Calculated properties

Compound, Space group, System, Method, Remark, Surface formation energy [J m⁻²]
(110) tetragonal Mn2Fe3Pt2Ni3 surface, P4mm, film 3.7 angstroms in thickness, DFT (r2SCAN), not the ground state, 1.99
carbon nitride imide (HC2N3), -, "(110) facet, film 7.7 angstroms in thickness", r²SCAN+D3(BJ)-ATM, -, 0.44
(010) orthorhombic Mn3Ru2CoAs3 surface, Amm2, film 22.0 angstroms in thickness, r²SCAN+rVV10, doubtful: it includes the strain energy of another functional's geometry, 1.80
(100) tetragonal BaZnIn3 surface, I4mm, film 7.1 angstroms in thickness, PBEsol+D3(BJ), doubtful: it includes the strain energy of another functional's geometry, 1.05
(001) orthorhombic NbCo3 surface, Pmmn, film 9.0 angstroms in thickness, DFT (r2SCAN), doubtful: it includes the strain energy of another functional's geometry, 2.43
(010) orthorhombic Ca2LaIr surface, Pnma, film 9.6 angstroms in thickness, PET-MAD-S 1.6 (machine-learned potential), -, 0.59
(010) orthorhombic Cd2SnO4 surface, -, film 9.9 angstroms in thickness, DFT (r2SCAN), -, 1.06
(100) tetragonal Zr2Rh2Au surface, P4/mbm, film 3.7 angstroms in thickness, DFT (r2SCAN), -, 1.88
(10-10) hexagonal MoCo5 surface, P-62m, film 15.1 angstroms in thickness, r²SCAN+rVV10, doubtful, 3.00
MgCu2Se2, R-3m, "(11-20) surface, 3.9 Å film", MACE-MPA-0 (machine-learned potential), -, 0.32
Ti3Ru4Al, I4/mmm, "(100) surface, 6.4 Å film", hybrid DFT (HSE06), doubtful: it includes the strain energy of another functional's geometry, 2.98
(100) tetragonal Ru3RhAl4 surface, I4/mmm, film 8.4 angstroms in thickness, DFT (LDA), doubtful: it includes the strain energy of another functional's geometry, 2.80
(110) cubic VCrMnGe surface, F-43m, film 6.1 angstroms in thickness, r²SCAN+rVV10, doubtful: it includes the strain energy of another functional's geometry, 2.02
(010) orthorhombic BaCu2Te2 surface, Pnma, film 6.6 angstroms in thickness, DFT (LDA), doubtful: it includes the strain energy of another functional's geometry, 0.69
(100) orthorhombic Pd3Se surface, Cmcm, film 7.7 angstroms in thickness, DFT (r2SCAN), -, 1.34
(001) tetragonal WPt8 surface, I4/mmm, film 5.8 angstroms in thickness, PET-OMAD-S (machine-learned potential), -, 2.43
(100) tetragonal V4Cr5 surface, I4/mmm, film 8.6 angstroms in thickness, HSEsol, doubtful: it includes the strain energy of another functional's geometry, 3.96
(10-10) hexagonal Ca3RhIn3Ge2 surface, P-62m, film 19.0 angstroms in thickness, MACE-MPA-0 (machine-learned potential), -, 0.81
(100) orthorhombic LaIrZn surface, Pnma, film 10.6 angstroms in thickness, HSE03, doubtful: it includes the strain energy of another functional's geometry, 1.48
CaMgAuAl, C2/m, "(001) surface, 22.7 Å film", DFT (r2SCAN), -, 1.02
(0001) rhombohedral Lu2O3 surface, R-3c, film 7.4 angstroms in thickness, DFT (PBEsol), -, 1.65
(001) monoclinic Pd8AuZn2 surface, C2/m, film 5.9 angstroms in thickness, DFT (r2SCAN), -, 1.68
LiBaGaP2, C2/m, "(100) surface, 21.6 Å film", HSE12, doubtful: it includes the strain energy of another functional's geometry, 0.93
Nb4Sn3, I4/mmm, "(101) surface, 7.0 Å film", HISS, doubtful: it includes the strain energy of another functional's geometry, 1.88